First-principles data

* amorphous InGaZnO4 with a low mass density of 5.24 g cm⁻³, O atom (bonded to 1 In, 1 Ga and 2 Zn; 2.87 Å from the defect) at an O vacancy (charge +2; the missing O was bonded to 1 In, 1 Ga and 2 Zn; nearest metals In at 2.3 Å, Zn at 2.4 Å, Zn at 2.5 Å, Ga at 2.8 Å and Zn at 3.4 Å): r²SCAN (remark: such values missed their lab check; a learned potential made the glass) ¹⁷O quadrupolar coupling constant C_Q 3.27 MHz, EFG asymmetry parameter η 0.81